DFT results

Formula  Space group  System  Theory  Remark  Result
HfK$_2$PbSe$_4$  #10  neutral antisite K on the Pb sublattice ($\mathrm{K_{Pb}}$), calculated in a cell of 32 atoms  HSE06  -  theoretical widest DOS gap near the Fermi level E$_F$ 1.263 eV; theoretical ε(lowest unoccupied) − ε(highest occupied) 0.000 eV
ordered SnS$_{1.5}$Se$_{0.5}$  -  Sb substitutional on Se ($\mathrm{Sb_{Se}}$) in a sheet, sublattice concentration 1/6  PBEsol  -  substitutional energy 2.03 eV
SiTeV  #129  two-dimensional crystal, 3 monolayers  rVV10  -  work function φ 4.63 eV
ordered Sn$_{0.5}$Ge$_{0.2}$Si$_{0.3}$  #44  neutral Ge vacancy defect ($\mathrm{Vac_{Ge}}$) (site 2 of 2), calculated in a cell of 30 atoms  LDA  -  N(E) within ~0.4 eV of E$_F$ 0.253 states/eV per atom
AsTe$_2$  #164  -  r2SCAN  -  enthalpy of formation 0.10 eV per atom
(111)-oriented CaF2-type N$_2$U surface  -  15.1 Å slab  PET-OMat-S (machine-learned potential)  -  surface energy σ 0.99 J/m2
Al$_3$GaIn$_4$N$_8$  #8  neutral Al vacancy defect ($\mathrm{Vac_{Al}}$) (site 2 of 3), calculated in a cell of 32 atoms  PBEsol  doubtful: the cell, or its vacuum, may be too small for this result  total magnetic moment per cell 1 Bohr magnetons; largest single-site spin moment (m$_{max}$) 0.468 Bohr magnetons
(100)-oriented Ca$_2$SrZn$_2$ surface  #139  4.9 Å slab  r²SCAN+SOC  doubtful: it includes the strain energy of another functional's geometry  surface energy σ 0.43 J/m2
Ga2PAs  P1  neutral As-on-P antisite (site 2 of 4), 32-atom cell, from the pure elements  MACE-MPA-0 (machine-learned potential)  -  E$_{form}$ 0.12 eV
Cl$_6$Fr$_2$InSc  #225  neutral Cl vacancy defect ($\mathrm{Vac_{Cl}}$), calculated in a cell of 30 atoms  PBEsol  -  total magnetic moment per cell 1.001 Bohr magnetons; largest single-site spin moment (m$_{max}$) 0.192 Bohr magnetons
Ag$_2$CaSe$_2$  #164  Sr substitutional on Ca ($\mathrm{Sr_{Ca}}$), sublattice concentration 1/6  DSH  -  theoretical widest DOS gap near the Fermi level E$_F$ 1.673 eV; theoretical ε(lowest unoccupied) − ε(highest occupied) 1.673 eV
ScB2C  Pmma  N substituting for C, 1 in 8  r2SCAN  -  length of lattice vector a 5.879 Å; cell length b 3.218 Å; cell length c 4.089 Å; mean distance between the dopant and its 2 nearest neighbours 1.469 Å; ΔV/V (per-atom volumes) -0.681 %